First-principles data

cubic boron nitride, complex of Mg on the B site and C on the B site, charge -1, spin 1/2, about C1 symmetry, nucleus: B with 4 N at 1.54 to 1.59 Å, 2.55 Å from the atom with the most spin; HSE06 (remark: this charge is never the stable one; in a test radical the isotropic part was over 25% off the all-electron value); principal ¹¹B hyperfine value (smallest in size): 8.78 MHz; principal ¹¹B hyperfine value (middle in size): 9.78 MHz; principal ¹¹B hyperfine value (largest in size): 14.7 MHz; core-polarization part of the isotropic ¹¹B hyperfine coupling: -1.51 MHz
MgO in Fm-3m, B on Mg's site next to Na on Mg's site, charge +1, spin 1/2, about C1 symmetry, nucleus: B with 3 O at 1.38 to 1.41 Å and 3 Mg at 2.41 to 2.45 Å, part of the defect, 2.96 Å from the atom with the most spin; HSE06 (remark: in a test radical the isotropic part was over 25% off the all-electron value); principal ¹¹B hyperfine value (smallest in size): -0.76 MHz; principal ¹¹B hyperfine value (middle in size): -0.95 MHz; principal ¹¹B hyperfine value (largest in size): 1.62 MHz; core-polarization part of the isotropic ¹¹B hyperfine coupling: 0.07 MHz